Compound & Symmetry & System & Theory & Remark & Result \\
\hline
a-InGaO (In:Ga = 2:1) & - & In atom (neighbours O at 1.99, 2.04, 2.08 and 2.14 Å; nearest metal Ga at 3.19 Å; 2.4 Å from the defect) at an O vacancy (charge +2; the missing O was bonded to 2 In and 1 Ga; nearest metals Ga at 2.1 Å, In at 2.3 Å, In at 2.4 Å, In at 3.4 Å and In at 3.6 Å) & r²SCAN & such values missed their lab check, which had only other elements; a learned potential made the glass & quadrupole coupling constant C_Q of ¹¹⁵In 337 MHz; quadrupole asymmetry parameter η 0.72 \\
Ge-Si bond breaking by F⁻(aq) in SiGe modeled as a GeH$_{2}$F-SiH$_{3}$ cluster & - & adduct-free direct pathway, 1 M etchant, 3 added explicit waters & ωB97M-V/C-PCM//B3LYP-D4 & this method missed its lab check; ωB97M-V's barriers for Ge and SiGe are far above those from measured etch rates & overall free-energy barrier ΔG‡ (25 °C, largest climb from the reactants or any earlier minimum) 134.1 kJ/mol; log10(k$_{Eyring}$/s⁻¹) per bond at 25 °C with 1 mol/L etchant -10.7 \\
wurtzite AlN & P63mc & C on N's site next to interstitial H, charge +4, C1 symmetry, local vibrational mode: the 2nd highest of 4, a bend or wag of H across its bond to C & r²SCAN & the structure may be metastable in r2SCAN & harmonic isotope shift ν(¹³C) − ν(¹²C) for substitution of the defect C atom -3.6 cm^-1; Δω$_{harm}$ (¹⁴N → ¹⁵N at an N site 1.50 Å from the defect C) -1.8 cm^-1 \\
amorphous In-Ga-Zn oxide (In:Ga:Zn = 2:1:3) & - & O atom (bonded to 3 In and 1 Zn; 3.15 Å from the defect) at an O vacancy holding two H (charge +2; as one H on metal and a hydroxyl; the missing O was bonded to 3 In and 1 Zn; nearest metals In at 2.0 Å, Zn at 2.3 Å, In at 2.4 Å, In at 2.8 Å and Zn at 2.8 Å) & LAK on r2SCAN geometries & such values missed their lab check; a learned potential made the glass & NQCC C_Q for ¹⁷O 2.28 MHz \\